Simulation summary

At the r2SCAN+rVV10 level, MoSnS4 (space group P-6m2) (biaxial ε∥ = -2.4%, (0001) plane) shows an energy relative to the unstrained cell of 19.60 meV/atom and a mean in-plane stress, positive in tension of -6.668 GPa. At the PET-OMAD-S+D3(BJ) (machine-learned potential) level, W2Se3S (space group Cm) (+1.6% biaxial strain in the (001) plane) shows an energy relative to the unstrained cell of 7.774 meV/atom and a mean in-plane stress, positive in tension of 4.135 GPa. At the DFT-PBEsol level, rock-salt CaSe (space group Fm-3m) (+1.12% shear strain between [001] and [110]) shows an energy relative to the unstrained cell of 0.266 meV/atom and a shear stress of 0.303 GPa. According to GFN1-xTB (tight binding), Ge7Si5 (space group Cm) (biaxial ε∥ = -2.4%, (001) plane) has an energy relative to the unstrained cell of 11.46 meV/atom and a mean in-plane stress, positive in tension of -3.327 GPa. At the SevenNet-0 (machine-learned potential) level, Li2BeSiO4 (space group C2221) (-0.5% biaxial strain in the (001) plane) shows an energy relative to the unstrained cell of 0.213 meV/atom and a mean in-plane stress, positive in tension of -0.731 GPa. According to MACE-MPA-0 (machine-learned potential), C15 V2Ta (+2% [001] uniaxial strain, lateral dimensions fixed) has an energy relative to the unstrained cell of 6.558 meV/atom and a uniaxial stress, positive in tension of 6.749 GPa. At the GFN1-xTB (tight binding) level, Mo3WS6Se2 (space group Pmm2) (+3.6% [100]/[001] shear strain) (remark: doubtful: it relaxed to a cell whose proportions differ from the given one's by over 8%) shows an energy relative to the unstrained cell of 4.412 meV/atom and a shear stress of 2.177 GPa. According to DFT-PBEsol, W (biaxial ε∥ = +1%, (001) plane) (remark: doubtful) has an energy relative to the unstrained cell of 5.043 meV/atom.